Calculated properties

According to DFT (r2SCAN), Ir2 O7 Sr2 (#227) has a maximum local magnetic moment of 0.19 μ_B, a spontaneous magnetization of 0.08 T, an absolute DOS spin polarization at EF of 57 % and a lowest energy among non-FM spin configurations, referenced to FM of 5 meV per magnetic atom. At the DFT (r2SCAN) level, Cr1 Mn1 Si4 (#22) shows a maximum local magnetic moment of 1.04 μ_B, a spontaneous magnetization of 0.00 T, an absolute DOS spin polarization at EF of 0.00 % and a lowest energy among non-FM spin configurations, referenced to FM of -30 meV per magnetic atom.